crystal & symmetry & functional & remark & energy of mixing from CsPbBr3 and CsPbCl3 in the Pm-3m structure [meV/atom] \\
\hline
Br2 Cl1 Cs1 Pb1 & No. 123 & LDA & doubtful: it includes the strain energy of another functional's geometry & 1.033 \\